First-principles data

A surface Si atom (bonded to Si and 4 Ti, and to Ti of the adsorbate; 0.1 Å below the adsorbate-free surface's top heavy atom; one of 2 alike) beside intact adsorbed TiF4 on clean C54-TiSi2(001) (coverage 0.64 × 10¹⁴ cm⁻²) was studied in PBEsol ΔSCF on r2SCAN+rVV10 geometries (remark: its lab check passed, but had no case like this; the thin slab distorts; the surface is metastable, as it has a lower form), where its core-level Si 2p3/2 binding energy (from the Fermi level, calibrated to one measured line) equals 99.13 eV and its core-level Si 2p3/2 binding-energy shift (relative to the substrate's own line) equals -0.03 eV.